DFT results

[DFT (PBEsol)] Ni3Cu5 (P4mm), +2% uniaxial strain along [110], other dimensions held: DOS near E_F (about ±0.2 eV) = 0.970 states/eV per atom, strain-induced change in total energy = 3.547 meV per atom, σ (uniaxial, tension positive) = 5.537 GPa
[SCAN+rVV10] rock-salt InSe (Fm-3m): DOS near E_F (about ±0.2 eV) = 0.484 states/eV per atom, ⟨v_F⟩ = 8.509 10⁵ m/s
[DFT-LDA] intermetallic TiMoCo6 (P-6m2, hexagonal), (0001) plane strained biaxially by -1%: DOS near E_F (about ±0.2 eV) = 0.940 states/eV per atom
[r2SCAN meta-GGA] intermetallic NbAu2 (P6/mmm, hexagonal), -4.5% (11-20) biaxial strain, out-of-plane dimension fixed: DOS near E_F (about ±0.2 eV) = 0.272 states/eV per atom, strain-induced change in total energy = 121.5 meV per atom, average in-plane stress (σ_xx + σ_yy)/2 (tensile > 0) = -28.45 GPa